First-principles data

monoclinic Bi₂LaBaS₆(001) surface (P2₁/c) (outermost layer Bi (out of BiS), subsurface S, S (out of BiS), Ba, S, LaS, S, Bi, S, S, Bi, S, LaS, S, Ba and BiS) was studied in r2SCAN+rVV10, where its mean of the two principal surface stresses (tension positive) equals 0.7 N/m.
Within r2SCAN+rVV10, the (001) surface of InGaBi2 (I-42d) (ending in half a plane of Bi over InGa) is found to have a mean of the two principal surface stresses (tension positive) of 0.5 N/m.
Within r2SCAN+rVV10, monoclinic Ca₅GeSe₆(10-1) surface (C2/m) (outermost layer Ca₅GeSe₆, subsurface Ca₅GeSe₆) is found to have a mean of the two principal surface stresses (tension positive) of 0.7 N/m.
Within DFT-r2SCAN, rhombohedral CoAg₆F₁₂(10-11) surface (R-3) (outermost layer 2 F, subsurface Ag) is found to have a mean of the two principal surface stresses (tension positive) of -0.4 N/m.
α-sodium tetrahydroaluminate(112) surface (outermost layer H, subsurface H) was studied in DFT-r2SCAN, where its mean of the two principal surface stresses (tension positive) equals 0.3 N/m.
Within DFT-r2SCAN, the (100) surface of Pt5InSi (P4/mmm) (ending in half a plane of Pt2In over Pt3Si) is found to have a mean of the two principal surface stresses (tension positive) of 1.9 N/m.
Within DFT-r2SCAN, the (100) surface of Ni2ZrSn (Fm-3m) (ending in half a plane of Ni over ZrSn) is found to have a mean of the two principal surface stresses (tension positive) of 1.1 N/m.
monoclinic Al₃Mo(51-2) surface (C2/m) (outermost layer Al3Mo, subsurface Al3Mo) was studied in DFT-r2SCAN, where its mean of the two principal surface stresses (tension positive) equals 2.9 N/m.